Formula & Symmetry & Method & Remark & ω$_{max}$(Γ) [cm⁻¹] \\
\hline
TiIn$_{3}$ & No. 139 & HSE06 hybrid DFT & without LO-TO splitting & 201 \\